Calculated properties

Formula; Space group; System; Method; Remark; Result
Mn₂SrGe₂O₈; No. 1; -; PBE+U; -; enthalpy of formation -2.27 eV per atom
tantalum vanadium oxide Ta₃VO₁₀; No. 6; with the lattice vectors of Ta₃NbO₁₀; PBE; -; theoretical energy band gap 1.30 eV
W₃NbS₃Se₅; No. 8; uniaxial strain ∥ [001]: -1.5%, transverse dimensions constant; PBE+D3(BJ); doubtful; average DOS within approximately ±0.4 eV of the Fermi level 0.271 states/eV per atom
AgCu₂Ga intermetallic; No. 123; (001)-plane biaxial strain: +3%; PBEsol; doubtful; energy relative to the unstrained structure 2.840 meV/atom